crystal, symmetry, theory, remark, energy of mixing from Zr3GaN and V3GaN in the Cmcm structure [meV/atom]
orthorhombic ZrV₂GaN (zirconium vanadium gallium nitride), Cmcm, vdW-DF-cx, doubtful: it includes the strain energy of another functional's geometry, 77.34